Computed values

The (100) surface of Au4Ag3Sn2 (C2/m) (8.7 Å film) was studied in MS1, where its theoretical band gap equals 0.00 eV.

the (10-10) TaMo7 surface (R-3m, rhombohedral) (d_slab = 5.1 Å) was studied in r2SCAN meta-GGA, where its theoretical band gap equals 0.00 eV.

Ca2PdAu (Fm-3m, cubic) was studied in DFT (PBEsol), where its theoretical band gap equals 0.00 eV.

the (100) ordered Hg0.2Zn0.8Te surface (I-4m2, tetragonal) (d_slab = 8.7 Å) was studied in HSEsol, where its theoretical band gap equals 2.02 eV.

Within r²SCAN+SOC, WPd3Cu2 (P4/mmm, tetragonal) is found to have a theoretical band gap of 0.00 eV.

the (100) Ba2CdP2 surface (Cmc21, orthorhombic) (d_slab = 8.9 Å) was studied in HSE06 hybrid DFT, where its theoretical band gap equals 1.17 eV.

Within HSE06 hybrid DFT, the (100) BaIrNiAs2 surface (I-4m2, tetragonal) (d_slab = 10.0 Å) is found to have a theoretical band gap of 0.00 eV.

Within HSE06 hybrid DFT, the (010) PtGeTe surface (Pca21, orthorhombic) (d_slab = 18.9 Å) is found to have a theoretical band gap of 0.26 eV.

Within HSE06+D3(BJ), Ca2FeO3Br (P4/nmm, tetragonal) (remark: not the ground state; doubtful) is found to have a theoretical band gap of 1.22 eV.

Within HSE06 hybrid DFT, the (001) ZrPtGa2 surface (Pnma, orthorhombic) (d_slab = 4.9 Å) is found to have a theoretical band gap of 0.00 eV.

Within HSE06 hybrid DFT, the (010) MoInO4 surface (Cmmm, orthorhombic) (d_slab = 10.2 Å) (remark: doubtful: the run may have ended in a false, metastable or unconverged electronic or spin state) is found to have a theoretical band gap of 0.00 eV.

Within HSE12s+SOC, the (010) surface of LaNi2Al5 (Immm) (14.0 Å film) is found to have a theoretical band gap of 0.00 eV.

Within TASK, americium(III) chloride (P63/m, hexagonal) (remark: doubtful) is found to have a theoretical band gap of 0.00 eV.

The (100) surface of Zr4RhGe (I422) (6.5 Å film) was studied in HSE06 hybrid DFT, where its theoretical band gap equals 0.00 eV.

The (11-20) surface of KNaPH (P3m1) (7.4 Å film) was studied in HSE06 hybrid DFT, where its theoretical band gap equals 1.13 eV.

Within CAM-B3LYP, PbCdSn2Se3S (Cm) is found to have a theoretical band gap of 2.91 eV.

A slab model of the (10-10) surface of Mg3La3PdIn2 (film thickness ~13 Å, plane indexed on the ordered lattice, Sn replacing the outermost In atoms) was studied in HSE06 hybrid DFT, where its theoretical band gap equals 0.00 eV.

the (100) Ti8ZnSb2 surface (C2/m, monoclinic) (d_slab = 13.5 Å) was studied in DFT-LDA, where its theoretical band gap equals 0.00 eV.

Within r2SCAN meta-GGA, the (100) CrPd8 surface (I4/mmm, tetragonal) (d_slab = 4.1 Å) (remark: not the ground state) is found to have a theoretical band gap of 0.00 eV.

Within HSE06 hybrid DFT, the (10-10) TiV2 surface (P63/mmc, hexagonal) (d_slab = 4.3 Å) is found to have a theoretical band gap of 0.00 eV.

the (001) Ge2Si surface (C2, monoclinic) (H-passivated thin film, t = 12.1 Å) was studied in WC, where its theoretical band gap equals 1.33 eV.

Within r²SCAN+SOC, the (110) ScAgZn2 surface (Fm-3m, cubic) (d_slab = 18.0 Å) is found to have a theoretical band gap of 0.00 eV.

ordered InP0.2As0.6Sb0.2 (Imm2, orthorhombic) was studied in HSEsol, where its theoretical band gap equals 0.21 eV.

SrHN (Pnma, orthorhombic) was studied in GW (G0W0@r²SCAN), where its theoretical band gap equals 3.43 eV.